* m-hafnium dioxide, Tc atom occupying a Hf lattice site, charge +1, spin 1, about C1 symmetry, nucleus: O with 1 Tc at 2.06 Å and 3 Hf at 2.17 to 2.28 Å, 2.06 Å from the atom with the most spin: r2SCAN on HSE06 geometries e²qQ/h for ¹⁷O -4.10 MHz, local spin population from Voronoi analysis 0.043 electrons
* theta-Al2O3 (C2/m), Si on Al's site next to interstitial H, charge +1, spin 1/2, on the Al site with 4 O at a mean 1.77 Å, about C1 symmetry, nucleus: O with 1 Si at 1.66 Å and 2 Al at 1.91 to 1.96 Å, 2.16 Å from the atom with the most spin: r2SCAN on HSE06 geometries (remark: this charge is never the stable one; the sign means little, as η is near 1) e²qQ/h for ¹⁷O -3.86 MHz
* monoclinic zirconium oxide (P2<sub>1</sub>/c, #14), Ge atom occupying a Zr lattice site complexed with a Hf atom occupying a Zr lattice site, charge +1, spin 1/2, about C1 symmetry, nucleus: O with 1 Hf at 2.13 Å and 2 Zr at 2.21 to 2.22 Å, with the most spin: r2SCAN on HSE06 geometries e²qQ/h for ¹⁷O -10.8 MHz, local spin population from Voronoi analysis 0.680 electrons
* zircon (ZrSiO<sub>4</sub>), F atom occupying an O lattice site complexed with a F atom occupying an O lattice site, charge +1, spin 1/2, about C2 symmetry, nucleus: O with 1 Si at 1.61 Å and 2 Zr at 2.14 to 2.20 Å, 2.14 Å from the atom with the most spin, mean of 2 alike: DD-PBE0 on HSE06 geometries (remark: this charge is never the stable one; the sign means little, as η is near 1) e²qQ/h for ¹⁷O -2.86 MHz
* ordered Hf<sub>0.5</sub>Zr<sub>0.5</sub>O<sub>2</sub> (Pc, #7), Si atom occupying a Hf lattice site complexed with a W atom occupying a Hf lattice site, polar orthorhombic phase, Hf and Zr in alternate (001) planes, charge 0, spin 1, about C1 symmetry, nucleus: O with 1 W at 2.08 Å, 2 Zr at 2.15 to 2.23 Å and 1 Hf at 2.24 Å, 2.08 Å from the atom with the most spin: HSE06 (remark: the sign means little, as η is near 1) e²qQ/h for ¹⁷O 1.46 MHz, asymmetry parameter η 0.93
* zincite (zinc(II) oxide), Cu atom occupying a Zn lattice site complexed with a S atom occupying an O lattice site, charge 0, spin 1/2, about Cs symmetry, nucleus: O with 3 Zn at 1.94 Å and 1 Cu at 2.12 Å, 2.12 Å from the atom with the most spin: PBEsol on HSE06 geometries e²qQ/h for ¹⁷O 1.82 MHz, local spin population from Voronoi analysis 0.010 electrons
* cubic Y2O3 (Ia-3), Ca on Y's site next to F on O's site, charge -1, spin 1/2, on the Y site with 6 O at a mean 2.28 Å, about C1 symmetry, nucleus: O with 4 Y at 2.21 to 2.28 Å, 2.25 Å from the atom with the most spin: r2SCAN on HSE06 geometries (remark: the sign means little, as η is near 1) e²qQ/h for ¹⁷O 0.89 MHz
* alpha-quartz SiO2 (P3221), B on Si's site next to interstitial Li, charge -1, spin 1/2, about C1 symmetry, nucleus: O with 2 Si at 1.60 to 1.75 Å and 1 Li at 2.09 Å, 1.75 Å from the atom with the most spin: r2SCAN on HSE06 geometries (remark: this charge is never the stable one) e²qQ/h for ¹⁷O -4.51 MHz, local spin population from Voronoi analysis 0.113 electrons
* hexagonal La2O3 (P-3m1), Ge on La's site next to N on O's site, charge +1, spin 1/2, on the O site with 4 La at a mean 2.39 Å, about C1 symmetry, nucleus: O with 5 La at 2.41 to 2.90 Å and 1 N at 2.75 Å, 2.75 Å from the atom with the most spin: r2SCAN on HSE06 geometries (remark: this charge is never the stable one) e²qQ/h for ¹⁷O 0.89 MHz, local spin population from Voronoi analysis 0.130 electrons
* anatase TiO2 (I41/amd), F on O's site next to Y on Ti's site, charge +1, spin 1/2, about C2v symmetry, nucleus: O with 3 Ti at 1.92 to 1.99 Å, 2.69 Å from the atom with the most spin, mean of 4 alike: PBEsol on HSE06 geometries (remark: a lower, rearranged state exists; the sign means little, as η is near 1) e²qQ/h for ¹⁷O 1.12 MHz
* periclase (magnesia), Ti atom occupying a Mg lattice site complexed with an O vacancy, charge +1, spin 1/2, about C2v symmetry, nucleus: O with 1 Ti at 2.10 Å and 5 Mg at 2.11 to 2.13 Å, 2.1 Å from the atom with the most spin, mean of 2 alike: r2SCAN on HSE06 geometries e²qQ/h for ¹⁷O 0.83 MHz, local spin population from Voronoi analysis 0.041 electrons
* monoclinic gallia, Zn atom occupying a Ga lattice site complexed with H in an interstitial position, charge +1, spin 1/2, on the Ga site with 4 O at a mean 1.84 Å, about C1 symmetry, nucleus: O with 3 Ga at 1.86 to 2.01 Å, 2.43 Å from the atom with the most spin: r2SCAN on HSE06 geometries e²qQ/h for ¹⁷O 1.49 MHz, local spin population from Voronoi analysis 0.227 electrons
* zircon-type hafnium orthosilicate, Ti atom occupying a Hf lattice site complexed with an Y atom occupying a Hf lattice site, charge 0, spin 1/2, about C1 symmetry, nucleus: O with 1 Si at 1.67 Å, 1 Ti at 2.04 Å and 1 Hf at 2.69 Å, 2.21 Å from the atom with the most spin: r2SCAN on HSE06 geometries e²qQ/h for ¹⁷O 6.75 MHz, local spin population from Voronoi analysis 0.401 electrons
* zinc-blende GaP (F-43m), O on P's site next to Si on Ga's site, charge -1, spin 1/2, about C1 symmetry, nucleus: O with 1 Si at 1.60 Å and 1 Ga at 1.94 Å, part of the defect, 2.87 Å from the atom with the most spin: DD-PBE0 on HSE06 geometries (remark: this charge is never the stable one) e²qQ/h for ¹⁷O -6.04 MHz, local spin population from Voronoi analysis 0.031 electrons
* rutile germanium oxide, vanadium atom occupying a Ge lattice site, charge -1, spin 1, about D2h symmetry, nucleus: O with 2 Ge at 1.84 to 1.85 Å and 1 V at 1.97 Å, 1.97 Å from the atom with the most spin, mean of 4 alike: r2SCAN on HSE06 geometries (remark: the sign means little, as η is near 1) e²qQ/h for ¹⁷O -6.08 MHz
* tetragonal strontium titanium oxide, Rh atom occupying a Ti lattice site, charge 0, spin 1/2, about C1 symmetry, nucleus: O with 2 Ti at 1.93 to 1.98 Å and 2 Sr at 2.64 to 2.68 Å, 4.26 Å from the atom with the most spin: r2SCAN on HSE06 geometries (remark: some of the distortion may be the host's own) e²qQ/h for ¹⁷O -1.06 MHz, local spin population from Voronoi analysis 0.009 electrons